DFT results

* a-In-Ga-O (cation ratio In:Ga = 2:1), 24 Ga atoms, defect-free, quenched sample 7: r2SCAN (remark: not checked against measurements; a learned potential made the glass) initial-state Ga 1s core-level shift (CLS) from the mean binding energy of all Ga sites, averaged over the 14 with 4 O nearest neighbours 0.05 eV, initial-state Ga 1s core-level shift (CLS) from the mean binding energy of all Ga sites, averaged over the 10 with 5 O nearest neighbours -0.07 eV
* amorphous multicomponent oxide with In, Ga and Zn cations in a mole ratio of 3:1:1, 14 Ga atoms, defect-free, quenched sample 7: r2SCAN (remark: not checked against measurements; a learned potential made the glass) initial-state Ga 1s core-level shift (CLS) from the mean binding energy of all Ga sites, averaged over the 6 with 4 O nearest neighbours 0.10 eV, initial-state Ga 1s core-level shift (CLS) from the mean binding energy of all Ga sites, averaged over the 8 with 5 O nearest neighbours -0.07 eV